Calculated properties

According to SCAN, SnCd₂Ag₄GeS₈ [Pm] (under 3 GPa) has a mean electron effective mass of 0.15 electron masses. At the DFT (r2SCAN) level, PtFeSr₂O₆ [R3̄] shows a density of 7.085 g/cm³, a mean distance to the nearest neighbour of 2.100 Å, a lattice constant a of 5.596 Å, a lattice constant c of 13.54 Å and a mean distance from the Sr site to its 3 nearest neighbours of 2.571 Å. According to HSEsol, AgCo4Ni3 [P3m1] (remark: doubtful: the run may have ended in a false, metastable or unconverged electronic or spin state) has a density of states within about 0.2 eV of the Fermi level of 0.258 states/eV per atom, a spin polarisation near the Fermi level of -18.65 % and a largest spin moment on one atom of 2.149 μB. At the r²SCAN+D3(BJ) level, InNbF8 [Amm2] shows a median energy of the optical transitions of 10.23 eV. According to MACE-MPA-0 (machine-learned potential), RuW₅Ta₆ [Immm] has a lowest optical phonon at the zone centre (negative if imaginary) of 110.4 cm⁻¹. At the DFT-PBEsol level, CuCaAs [I4₁md] shows a volume of 20 Å³ per atom. According to SevenNet-l3i5 (machine-learned potential), PtHfO₄ [Cmmm] has a lowest optical phonon at the zone centre (negative if imaginary) of 109.7 cm⁻¹. At the DFT (r2SCAN) level, AgBaSeF [P4/nmm] shows an elastic constant C13 of 42.12 GPa, an elastic constant C33 of 62.58 GPa, an elastic constant C44 of 30.04 GPa, a Poisson's ratio (Hill average) of 0.302, a longitudinal speed of sound in a polycrystal of 3.682 km/s and a transverse speed of sound in a polycrystal of 1.962 km/s.